Calculated properties

| formula | symmetry | functional | states at Fermi level with spin-orbit coupling [per eV per atom] |
|---|---|---|---|
| BaMnSb₂ | I4/mmm, #139 | r2SCAN+rVV10 | 0.11 |
| Ca₂Pt₃GaAl₄ | P4̄m2, #115 | r²SCAN | 0.43 |